LaRu2GeP (space group I4mm, tetragonal)
functional: PET-OMat-S (machine-learned potential)
average volume per atom: 18 Å3/atom

Pt5Se6Te4 (space group P3m1), P substituting for Se (site 4 of 6), 1 in 18
functional: rev-vdW-DF2
electronic DOS in a window of about ±0.4 eV centered on the Fermi energy: 0.289 states/eV per atom

Hf2ZrNb2S10 (space group P3m1, trigonal), vanadium substituting for Nb (site 1 of 2), substitution level 1/6
functional: HSE06+D3(BJ)
remark: doubtful: it includes the strain energy of another functional's geometry
substitution energy E_sub: -0.5 eV

Sc4PdIn3, film with its surfaces parallel to the (110) planes, approximately 9 Å thick, indexed in the ordered unit cell, with Tl on the outermost In sites
functional: r2SCAN
calculated bandgap energy: 0.0 eV

BaV2F12 (space group P1, triclinic), 2D sheet, thickness of 2 layers
functional: r²SCAN+rVV10
energy of cleavage: 0.2 J m⁻²

In2GaSb3 (space group P3m1), Hg substituting for Ga (site 1 of 2), 1 in 8
functional: PBEsol
substitution energy E_sub: 0.5 eV

(110) Co3Pt2Ni4 surface (space group C2/m, monoclinic), film thickness 9.7 Å
functional: HISS
calculated bandgap energy: 0.0 eV

CaIn2SnO6 (space group R3, rhombohedral), point defect V_In^{0} (site 1 of 2), vs. pure elements, 30 atoms/cell
functional: SevenNet-0+D3(BJ) (machine-learned potential)
remark: doubtful: the cell, or its vacuum, may be too small for this result
formation enthalpy: 7.9 eV

K3Ir2O6 (space group R-3, rhombohedral), point defect V_Ir^{0} (site 2 of 3), supercell size: 44 atoms
functional: r2SCAN
remark: doubtful
total magnetization of the cell: 3 μB

Hf2Pt2S3Se5 (space group Cm, monoclinic), 2D sheet, thickness of 2 layers
functional: r²SCAN+D3(BJ)
remark: doubtful
ionization potential (IP): 5.7 eV

AgCuIn2Te4 (space group I-42m, tetragonal)
functional: HSE06
electron band mass: 0.07 m0

(001) Ba4InO surface (space group I4_1/a, tetragonal), film thickness 18.0 Å
functional: mBEEF
calculated bandgap energy: 0.0 eV

Mg6RhAg2 (space group P-3m1), neutral O interstitial, 36-atom cell, from the pure elements
functional: r²SCAN+D3(BJ)
remark: doubtful: it includes the strain energy of another functional's geometry
formation enthalpy: -4.4 eV

FeNi6Ga (space group P4/mmm, tetragonal), point defect V_Ga^{0}, vs. pure elements, 32 atoms/cell
functional: r2SCAN
formation enthalpy: 2.8 eV

Mg2Zn2SiGeO8 (space group Cm, monoclinic)
functional: SevenNet-0+D3(BJ) (machine-learned potential)
average volume per atom: 11 Å3/atom

CrIr4 (space group I4/m)
functional: HISS
electronic DOS in a window of about ±0.2 eV centered on the Fermi energy: 0.444 states/eV per atom

TaMoN2 (space group P-3m1), (11-20) surface, 8.6 Å film
functional: HSE06
remark: doubtful: it includes the strain energy of another functional's geometry
E_surf: 2.6 J m⁻²

CaMgAu2 (space group P4/mmm, tetragonal), point defect V_Mg^{0}, supercell size: 32 atoms
functional: HSE06
electronic DOS in a window of about ±0.4 eV centered on the Fermi energy: 0.343 states/eV per atom

(010) Ba3Sc2Bi4 surface (space group C2/m, monoclinic), film thickness 9.9 Å
functional: HSE06
electron affinity χ: 2.9 eV

ScInTe2 (space group R3m, rhombohedral), point defect H_i^{0}, supercell size: 28 atoms
functional: r2SCAN
displacement d_max of the most displaced host atom: 0.303 Å

(110) TaRu surface (space group Cmmm, orthorhombic), film thickness 9.0 Å
functional: HSE06
calculated bandgap energy: 0.0 eV

Ag5F3Br2 (space group C2/m, monoclinic)
functional: SevenNet-l3i5 (machine-learned potential)
remark: doubtful: it relaxed to a cell whose proportions differ from the given one's by over 8%
bulk modulus B: 47 GPa

AuAg (space group P-3m1), (10-11) surface, 9.6 Å film
functional: r²SCAN+rVV10+SOC
work function Φ: 4.8 eV

NpN (space group Fm-3m, cubic), point defect V_Np^{0}, supercell size: 32 atoms
functional: PBEsol+D4
remark: doubtful
total magnetization of the cell: 41.01 μB